Simulation summary

MnBe3(211) surface [Pm-3m] / GGA-PBEsol / work function: 4.72 eV
Mg2AgBi2 [C2/m] / r²SCAN+rVV10 / bulk modulus: 40 GPa
AgSn2Sb3 [Cc], (11-1) surface / r²SCAN+rVV10 / surface energy: 0.54 J/m2
CaY4Ga3 [I4/mcm] / r2SCAN meta-GGA / density: 4.82 g/cm³ / energy above competing phases: 16 meV/atom / cohesive energy: 3.97 eV/atom / states at Fermi level: 0.45 per eV per atom